DFT results

GGA-PBEsol gives orthorhombic CaZrO3 (+0.8% [010] uniaxial strain) an onset of strong absorption (10 per μm) of 4.382 eV, a reflectance at 589 nm of 15.04 %, a refractive index at 589 nm of 2.267, an extinction coefficient at 589 nm of 0.000, a refractive index at 193 nm of 2.071 and an extinction coefficient at 193 nm of 1.529. When unstrained CaZrO3 (orthorhombic perovskite, Pnma) is measured, the refractive index is 2.05 (at 589 nm, least principal value).